Simulation summary

Calculations on F diffusing outward at the Si/Ti-terminated (131) surface of TiSi2 in the C54 structure (axes a < b < c, the most weakly bound atom of an adsorbed layer of 9.5 F atoms/nm² (7 per cell), with the others left on the surface, from its most stable site 2.15 to 4.3 Å deep to that up to 2.15 Å deep) with RPBE on rescaled rev-vdW-DF2 geometries (remark: not checked against measurements; metastable, as a structure with a displaced host atom lies lower; the saddle leads to a state with a displaced host atom; not the effective barrier, as the route passes a lower minimum that would trap the atom) yield an energy of the saddle point relative to the starting site (without zero-point energy) of 0.73 eV.

With r2SCAN, we obtain for an O atom (bonded to 1 In, 1 Ga and 1 Zn at 1.81 to 2.12 Å) in amorphous In-Ga-Zn-O (In:Ga:Zn = 2:1:3) (defect-free, melt-quenched sample 7) (remark: such values missed their lab check; a learned potential made the glass) a quadrupole coupling C_Q of ¹⁷O of 5.52 MHz and a field-gradient asymmetry η of 0.34.

With RPBE, we obtain for Zn cluster with 2 atoms on Ta(110) (putative global minimum, unreacted with the surface) (remark: the same calculation in r2SCAN+rVV10 missed its lab check) a binding energy per atom against isolated adatoms (positive if bound) of -0.01 eV, an energy to detach one atom as an isolated adatom of -0.03 eV, an energy per atom relative to the bulk metal of -0.43 eV and a binding energy per atom against free atoms (positive if bound) of 1.17 eV.

Calculations on an O atom (bonded to 2 In, 1 Ga and 1 Zn; 2.82 Å from the defect) at an O vacancy (charge +2; the missing O was bonded to 2 In, 1 Ga and 1 Zn; nearest metals Ga at 1.6 Å, Zn at 2.1 Å, In at 2.6 Å, In at 2.8 Å and Zn at 3.4 Å) in amorphous In-Ga-Zn oxide (In:Ga:Zn = 2:1:2) with HSE06 on r²SCAN geometries (remark: such values missed their lab check; a learned potential made the glass) yield a quadrupole coupling C_Q of ¹⁷O of -2.55 MHz.

Calculations on the Ge–N complex (Ge_Al–N_i) in wurtzite AlN (net charge -1, electron spin 1/2, roughly Cs local symmetry) with HSE06 (remark: this charge is never the stable one) yield a net spin on all the Al atoms of 0.17 electrons, a net spin on all the Ge atoms of 0.32 electrons and a net spin on all the N atoms of 0.52 electrons.

With r²SCAN ΔSCF on r²SCAN+rVV10 geometries, we obtain for an I atom (bonded to Al; accepting an H bond from O; one of 3 alike) of intact adsorbed AlI3 on (101) surface of α-cristobalite SiO2 with a single-silanol density of 4.9 nm⁻² (at a coverage of 0.61/nm²) (remark: its lab check passed, but had no case like this) a core-level I 3d5/2 binding energy (from the vacuum level of the adsorbate-free surface, calibrated to one measured line) of 625.63 eV.

Calculations on an O monovacancy near the interface of Al2O3-capped, As-terminated In0.5Ga0.5As(001) (5.2 Å into the amorphous Al2O3 from interface 2, the lower As-terminated (001) face of In0.5Ga0.5As against Al2O3, at a site bonded to 3 Al, Fermi level at the VBM of In0.5Ga0.5As, against O2 molecules) with HSE06 (remark: one site in one model; not checked against measurements) yield a formation energy (charge 0) of 6.09 eV.

With LAK on r²SCAN geometries, we obtain for a Zn atom (bonded to 6 O; to 5 O without the defect; 3.92 Å from the defect) at interstitial H (charge -1; as H on metal; nearest metals Zn at 1.7 Å, In at 2.0 Å, Zn at 2.7 Å, In at 2.8 Å and Zn at 2.9 Å) in non-crystalline In-Zn oxide of metal composition In:Zn = 1:2 (remark: such values missed their lab check; a learned potential made the glass; usually not the lowest form at this charge; includes a lasting rearrangement of the glass; the sign means little, as η is near 1) a quadrupole coupling C_Q of ⁶⁷Zn of -11.0 MHz.

Calculations on Sc on Al's site in α-Al2O3 (R-3c) (charge -1, spin 1/2, about C1 symmetry, nucleus: Sc with 6 O at 2.04 to 2.19 Å, part of the defect and with the most spin) with r²SCAN on HSE06 geometries (remark: transition-metal guests' couplings missed their lab check; the orbital term is left out, and may be large) yield an isotropic ⁴⁵Sc hyperfine coupling a of 11.9 MHz and an axial ⁴⁵Sc hyperfine coupling b (A∥ = a + 2b) of 34.1 MHz.

With G₀W₀@r²SCAN + r²SCAN relaxation energies, we obtain for the N interstitial (N_i) in orthorhombic SrBi2Ta2O9 (Cmc2_1, No. 36) (remark: a lower state may be missing; an unsure finite-size correction; the host's gap is unsure; not converged with the cell's size; not checked against measurements) a transition level above valence band (+5/+3) of 1.41 eV.

With rev-vdW-DF2, we obtain for the band of the in-plane vibration of H bonded to three Mo (the higher in wavenumber of 2 such; one mode per cell) at the reacting site before the step NMe2* + H* → HNMe2 (earlier: HNMe2 dissociates at a bond to H) on clean Mo(110) (1.1 nm² surface cell) (remark: such values missed their lab check in r2SCAN+rVV10) a harmonic wavenumber of 805 cm-1.

With rev-vdW-DF2, we obtain for O penetration into NiAl(110) (Al/Ni termination) (θ_O = 5.7 nm⁻² (4 atoms/cell), least-bound adatom, IS: lowest on-surface minimum, FS: lowest subsurface minimum at depth ≤ 2.15 Å, rest of the adlayer still adsorbed) (remark: not checked against measurements; metastable, as a structure with another adatom moved lies lower; the saddle leads to a state with another adatom moved) an overall barrier (without zero-point energy) of 1.80 eV and a zero-point correction to the barrier of -0.02 eV.

With LAK ΔSCF on r²SCAN geometries, we obtain for an O atom (neighbours Zn at 1.88 Å (which has 4 O), Zn at 1.95 Å (4 O), Zn at 1.96 Å (4 O)) in non-crystalline In-Zn oxide of metal composition In:Zn = 1:3 (defect-free, melt-quenched sample 5) (remark: not checked against measurements; a learned potential made the glass) a core-level O 1s binding-energy shift (relative to its element's mean in the defect-free film) of -0.24 eV.

With PBEsol on r²SCAN geometries, we obtain for a Be atom occupying a W lattice site (Be_W) in WC (P-6m2, No. 187) (rich limits from the elemental reference phases or the onset of spontaneous vacancy formation, neglecting secondary compound phases) (remark: not checked against measurements; may not be converged with the cell's size) a solution energy (W-rich, Be from bulk Be) of 4.69 eV and a solution energy (C-rich, Be from bulk Be) of 4.20 eV.

Calculations on an O atom (bonded to 1 Ga and 3 Zn; 3.73 Å from the defect) at interstitial H (charge -1; as a hydroxyl; nearest metals Ga at 2.5 Å, Ga at 2.6 Å, Zn at 2.6 Å, Zn at 2.9 Å and Zn at 3.4 Å) in non-crystalline Ga-Zn oxide of metal composition Ga:Zn = 1:1 with r2SCAN (remark: not checked against measurements; a learned potential made the glass; metals trap two of the electrons; includes a lasting rearrangement of the glass; without the cell's charged background, about 0.2 eV higher per unit of positive charge; with the core hole its sign may differ) yield an initial-state O 1s binding-energy shift (relative to its element's mean in the defect-free film) of -0.57 eV and an initial-state O 1s binding-energy shift (relative to the same atom without the defect) of 0.01 eV.

With r²SCAN on r²SCAN+rVV10 geometries, we obtain for a surface Hf atom (bonded to 6 O, and to Cl of the adsorbate; 1.5 Å below the adsorbate-free surface's top heavy atom) beside intact adsorbed GeCl4 on surface-hydroxylated m-HfO2(-111) (2.3 OH_t and 2.3 OH_br per nm²) (at a coverage of 0.76/nm²) (remark: at best metastable, as a reacted form is lower) a Bader charge of Hf (ground state) of 2.63 e and a Bader charge of Hf (with the core hole, counting its charge) of 2.75 e.

Calculations on scandium-doped HfO2 in the polar Pca2_1 phase, Sc on 12.5% of cation sites with compensating V_O on 3.12% of O sites (on a (111) polar-phase template at 0% epitaxial strain, in its own energetically favored orientation, one Hf28Sc4O62 quasirandom configuration) with PBEsol (remark: not checked against measurements) yield an energy relative to the polar Pca21 film of 0.0 meV per formula unit.

Calculations on the CH3Cl* → CH3* + Cl* step on a θ-CuAl2(101) slab with mixed Al/Cu termination with r²SCAN+rVV10//rev-vdW-DF2 (remark: not checked against measurements) yield a reaction energy (each species adsorbed separately) of -2.20 eV.

With G₀W₀@r²SCAN + r²SCAN relaxation energies, we obtain for a Bi atom occupying an In lattice site (Bi_In) in InAlP2 (P-4m2, No. 115) (remark: spin-orbit coupling matters here, and is left out; not converged with the cell's size; not checked against measurements) a transition level above valence band (+2/+1) of 0.48 eV and a transition level above valence band (+1/0) of 1.04 eV.

Calculations on polar orthorhombic (Pca21) HfO2 with Ca on 3.12% of the cation sites and Mo on 3.12% of the cation sites (σ = 0, Hf30CaMoO64 SQS (one configuration), lowest path found for P reversal of 32 f.u., no constraint on the path) with r²SCAN+rVV10 (remark: not checked against measurements) yield a switching barrier of 46.5 meV per formula unit.

Calculations on a Si atom (bonded to H and 3 Cl, and to Al of the surface) of intact adsorbed SiHCl3 on clean Al(111) (at a coverage of 0.91/nm²) with r²SCAN on r²SCAN+rVV10 geometries (remark: partly dissociated, with a bond stretched by over 18%; at best metastable, as a reacted form is lower) yield a Bader charge of Si (ground state) of 1.35 e, a Bader charge of Si (with the core hole, counting its charge) of 0.87 e and an adsorbate's gain of Bader electrons with the core hole (which overstates the charge transfer) of 0.66.

With PBEsol, we obtain for nitrogen diffusion along the CSL heterointerface of Ru(0001) and Ti-terminated TiN(111) (coincidence-site match of 16:13 surface cells, θ = 13.9°, TiN strain 0.3%, 0.3%) (remark: the same calculation in r2SCAN missed its lab check; an idealized interface) an activation energy including any defect formation (along [2-1-10]) of 2.53 eV, an activation energy including any defect formation (along [01-10]) of 2.53 eV, an activation energy in the easiest direction minus the bulk's of 1.46 eV and an activation energy in the easiest direction minus the bulk's, plus the segregation energy of -1.51 eV.

With a mean-field microkinetic model on r²SCAN+rVV10//rev-vdW-DF2 (worse than guessing on published processes), we obtain for a three-step thermal ALD process for MoSi2 with a MoCl4 dose, a Si2Cl6 dose and a H2 dose, in that order, on Mo/Si-terminated tetragonal MoSi2(110) (doses: 10 Pa for 2 s then 100 Pa for 10 s then 100 Pa for 10 s, with 5 s purges) (remark: this model missed its lab check; some by-products' volatility is assumed; self-limited growth) a net Mo growth per cycle (300 °C) of 9.6 atoms/nm² and a net Si growth per cycle (300 °C) of 19 atoms/nm².

Calculations on a single interstitial Co atom in a-TeO2 (most stable site in each amorphous cell, cell-averaged) with HSE06 on r²SCAN geometries (remark: not checked against measurements; a learned potential made the glass; charge or spin leaves the guest in some cells; an electronic state is unsure) yield a transition level above valence band (0/-1) of 3.11 eV.